formula & system & functional & remark & initial-state Bader charge of Mo (no core hole) [e] & q$_{Bader}$(Mo) with the core hole (hole charge included) [e] \\
\hline
bare Mo(110) & surface Mo atom (bonded to H and 10 Mo, and to C of the adsorbate; level with the adsorbate-free surface's top heavy atom; one of 2 alike) beside intact adsorbed (2,4-dimethylpentadienyl)(ethylcyclopentadienyl)ruthenium, coverage 0.89 per nm² & r²SCAN on r²SCAN+rVV10 geometries & partly dissociated, with a bond stretched by over 18% & 0.09 & -0.34 \\